- PbSnO2 (P4/nmm), sheet, 1 layer: PBE+D3(BJ) (remark: doubtful) ionization energy 4.3 eV
- SnGeSe₂ (Pmc2₁), two-dimensional (2D) nanosheet, 2 monolayers: SCAN (remark: doubtful) ionization energy 5.0 eV
- NaCl-type SnTe, (001) slab, film thickness 9.6 Å: LDA ionization energy 4.3 eV
- m-HfO₂, (001) slab, film thickness 5.2 Å: LDA (remark: doubtful: the cells may differ in a second way, such as a distortion that only some of them made, so their differences needn't come from the stated change) ionization energy 7.5 eV
- BaAg₂SnS₄ (I222), (001) slab, film thickness 12.5 Å: GGA-PBE ionization energy 5.0 eV
- SnGe₄Si (Imm2), (100) slab, 8.2 Å thick hydrogen-passivated film: GGA-PBE ionization energy 4.5 eV
- GeS, two-dimensional (2D) nanosheet: MS2 ionization energy 5.2 eV
- WSeTe (R3m), sheet, 1 layer: PBE+D3(BJ) (remark: doubtful) ionization energy 4.6 eV
- chalcopyrite InGaP₂ (I-42d), (110) slab, film thickness 4.0 Å: HSE06@PBE ionization energy 5.9 eV
- TiGe₂O₆ (C2/c), (001) slab, film thickness 7.9 Å: GGA-PBEsol (remark: doubtful: the result may have an error that comes from the set-up or the analysis) ionization energy 7.0 eV
- A-La₂O₃, (0001) slab, film thickness 6.0 Å: GGA-PBEsol ionization energy 5.6 eV
- half-Heusler NbRuSb (F-43m), (110) surface, 8.7 Å film: revPBE ionization energy 3.9 eV
- MgWO₄ (I4₁/amd), (110) slab, film thickness 9.5 Å: LDA ionization energy 7.6 eV
- SnSSe (P6₃mc), two-dimensional (2D) nanosheet, 1 ML: PBEsol+D3 (remark: doubtful) ionization energy 6.2 eV
- GaAlO₃ (R3c), (11-20) slab, film thickness 9.9 Å: HSE06@PBE ionization energy 8.4 eV
- BN (Fmm2), two-dimensional (2D) nanosheet, 1 ML: rev-vdW-DF2 ionization energy 6.0 eV
- galena (PbS) (Fm-3m), (001) slab, film thickness 11.8 Å: GGA-PBEsol ionization energy 4.4 eV; vs experiment: PbS (Fm-3m): ionisation energy 5 eV (photoemission threshold)
- GeSiO₄ (Cmmm), (100) slab, film thickness 12.1 Å: HSE06@PBE ionization energy 9.4 eV
- In₃Ga₂AlP₆ (C2), (100) slab, film thickness 6.0 Å: HSE06@PBE ionization energy 5.9 eV
- theta-Al2O3 (C2/m), (100) surface, 17.4 Å film: PBE0@PBE ionization energy 8.6 eV
- Li₂HfO₃ (C2/m), (100) slab, film thickness 9.3 Å: rVV10 ionization energy 6.1 eV
- InCu₃O₂ (R-3m), (0001) slab, film thickness 13.1 Å: GGA-PBE ionization energy 4.3 eV
- In4AlP3As2 (R3m), (11-20) surface, 8.2 Å film: PW91 ionization energy 5.2 eV
- BiSbSe2Te (R3m), sheet, 1 layer: r²SCAN+D3(BJ) ionization energy 5.8 eV
- Bi2Sb4Te9 (C2/m), sheet, 1 layer: LDA ionization energy 5.2 eV
- Al3GaSe2S2, sheet: GGA-PBEsol (remark: doubtful) ionization energy 5.8 eV
- NaBaBi (P-62m), (10-10) slab, film thickness 14.8 Å: PBE+D3(BJ) ionization energy 2.7 eV
- Ca3SSe2 (P-6m2), (11-20) surface, 4.1 Å film: HSE06@PBE ionization energy 6.0 eV
- SrCaTi₂O₆ (I-42m), (100) slab, film thickness 10.8 Å: GGA-PBEsol ionization energy 6.3 eV
- InGaNAs (P3m1), (11-20) slab, film thickness 3.8 Å: GGA-PBEsol ionization energy 5.4 eV
- Zr₈N₈Cl₆IBr, two-dimensional (2D) nanosheet: r²SCAN+D3(BJ)-ATM (remark: doubtful) ionization energy 6.8 eV
- NaYF4 (R-3m), (11-20) surface, 5.9 Å film: GGA-PBEsol ionization energy 8.0 eV